We ran LAK with a full core hole on r2SCAN geometries on an O atom (neighbours Ga at 1.85 Å (which has 4 O), Zn at 1.91 Å (4 O), In at 2.18 Å (6 O)) in amorphous 1:2:1 indium-gallium-zinc oxide (quenched sample no. 8, free of defects, convolved with a 1 eV broadening function, energies calibrated on the observed peak of ZnO) (remark: not checked against measurements; a learned potential made the glass) and found that its O K-edge absorption intensity at the top of peak 1 of 3 (as a cross section) is 1.20 Mb, its O K-edge XANES peak height (absolute cross section, 2nd of 3 peaks) is 0.94 Mb and its O K-edge XANES intensity at the top of peak 3 of 3 (as a cross section) is 0.47 Mb.
When an interfacial As dangling bond backed by three Ga, with H added, in HfO2/GaAs(110) (depth 1.1 Å in GaAs, interface 2 = lower (110) GaAs face meeting HfO2) is calculated with r²SCAN (remark: one site in one model; a lower structure may be missing; the passivant doesn't stay bonded at the defect; the defect moves or rebonds away from this site; its depth differs with its charge; not checked against measurements), the H binding energy at fixed charge state q = -1 (free-atom reference, positive = bound) is 1.69 eV.
We ran r²SCAN on an O atom (bonded to 4 In; 3.93 Å from the defect) at an O vacancy holding two H (charge 0; as two H on metals; the missing O was bonded to 3 In and 1 Zn; nearest metals In at 2.2 Å, Zn at 2.2 Å, In at 2.3 Å, In at 2.5 Å and Ga at 3.2 Å) in amorphous 4:1:1 indium-gallium-zinc oxide (remark: not checked against measurements; a learned potential made the glass; with the core hole its sign may differ) and found that its initial-state ΔBE(O 1s) vs. the O mean in the defect-free film is 0.16 eV and its initial-state oxygen 1s core-electron binding energy minus that of the same atom without the defect is 0.02 eV.
When the reaction of Si(OH)3-OH with OH⁻ in water that cleaves its Si-O bond (extra explicit waters: 2, etchant: 1 M, mechanism: associative) is calculated with ωB97M-V/SMD//B3LYP-D4 (remark: this method missed its lab check), the ΔE_elec of the reactant complex vs. separated reactants is -85.7 kJ/mol, the electronic energy of the first transition state (Si-O bond formation) relative to the separated reactants is -37.0 kJ/mol, the electronic energy of the adduct intermediate relative to the separated reactants is -72.8 kJ/mol, the electronic energy ΔE of the second TS (rupture of the Si–O bond) measured from the separated reactants is -37.5 kJ/mol and the electronic energy ΔE of the product complex referenced to the free reactants is -81.1 kJ/mol.
We ran HSE06 on r2SCAN+rVV10 geometries on orthorhombic antipolar Hf0.5Zr0.5O2 (space group No. 61, Pbca) containing strontium on 3.12% of its cation sites and charge-balancing oxygen vacancies on 1.56% of its O sites (Zr16Hf15SrO63 SQS supercell, one configuration, matched to the polar phase's (111) plane at +1% biaxial strain, own lowest-energy orientation) (remark: not checked against measurements) and found that its highest occupied electronic level measured from that of the polar Pca2_1 film, with energies lined up at the anions is -0.08 eV and its ΔE_CBM vs polar Pca21 film (anion alignment) is 0.27 eV.
We ran r²SCAN on GaSb (F-43m) (under a constant hydrostatic pressure of 4 GPa, in shear on (111) along [11-2], other stresses relaxed, stress and strain counted from the hydrostatic state) and found that its true shear stress at a shear strain of 1.4% is 0.41 GPa, its true shear stress at a shear strain of 3.5% is 0.98 GPa, its true shear stress at a shear strain of 7% is 1.84 GPa, its true shear stress at a shear strain of 10.5% is 2.54 GPa, its true shear stress at a shear strain of 14% is 3.08 GPa and its true shear stress at a shear strain of 17.5% is 3.45 GPa.
We ran r2SCAN ΔSCF on r2SCAN+rVV10 geometries on a Cl atom (bonded to Ta; one of 3 alike) of intact adsorbed TaCl5 on amorphous HfO2 with 6.7 F atoms/nm² (0.84 nm⁻² coverage) (remark: its lab check passed, but had no case like this; one small patch, and a learned potential made the glass; the surface is metastable, as it has a lower form) and found that its EB(Cl 2p3/2) (adsorbate-free surface E_vac = 0, calibrated to one experimental line) is 205.57 eV.
We ran r²SCAN on the complex formed by Hf on the In site and Zn on the In site in bixbyite In2O3 (Ia-3, #206) (0 charge state, on two indium sites, one coordinated by 6 O at 2.13 to 2.23 Å and the other by 6 O at 2.18 Å) (remark: such values missed their lab check) and found that its O 1s binding energy shift relative to defect-free bulk in the initial-state approximation (single atom 3.5 Å from the defect centre) is -0.33 eV, its O 1s binding energy shift relative to defect-free bulk in the initial-state approximation (single atom 3.6 Å from the defect centre) is -0.33 eV and its O 1s binding energy shift relative to defect-free bulk in the initial-state approximation (single atom 3.7 Å from the defect centre) is 0.05 eV.
When N/Ti5Si3(0001) adlayer system with atomic N on the mixed Si/Ti termination (in-plane cell area 1.44 nm²) is calculated with RPBE//rev-vdW-DF2 (remark: not checked against measurements; the surface itself rearranges; a forced packing, past saturation; the program warned about an electronic state), the average formation energy per adsorbate with respect to N2 gas, 20.1 adsorbates/nm² is -0.83 eV.
We ran r2SCAN molecular dynamics on one impact of a neutral 5 eV Cl atom on free sheet of graphene (incident along the normal, aimed at a point 0.1 Å from the highest C atom, on a line that passes 0.10 Å from C at the top and 1.36 Å from C at the top, slab at 0 K, depths below the host's highest atom, negative above it) (remark: one trajectory, not a mean) and found that its instantaneous slab kinetic energy (t = 1.3 fs) is 0.00 eV, its instantaneous slab kinetic energy (t = 12.2 fs) is 0.00 eV, its instantaneous slab kinetic energy (t = 23.1 fs) is 0.06 eV, its instantaneous slab kinetic energy (t = 36.7 fs) is 0.86 eV, its instantaneous slab kinetic energy (t = 38.6 fs) is 1.51 eV and its instantaneous slab kinetic energy (t = 78.2 fs) is 2.78 eV.
When an extra Mo atom in amorphous MgSiO3 (mean over cells' lowest sites) is calculated with DD-PBE0 on r2SCAN geometries (remark: not checked against measurements; a learned potential made the glass), the trap level Et − Ev (3+/4+) is 2.27 eV, the trap level Et − Ev (2+/3+) is 4.40 eV, the trap level Et − Ev (1+/2+) is 4.51 eV and the trap level Et − Ev (0/1+) is 5.60 eV.
When MoO2Cl2 adsorbed on Mo(321) with an B precoverage of 16.2 nm⁻² (in-plane cell area 1.11 nm²) is calculated with optB88-vdW//rev-vdW-DF2 (remark: the same calculation in rev-vdW-DF2 missed its lab check on clean surfaces; it may split as it lands; an adsorbed state may be short-lived; the search may have missed a lower arrangement of the layer), the adsorption energy relative to that on the clean surface (positive = destabilized) is 2.64 eV.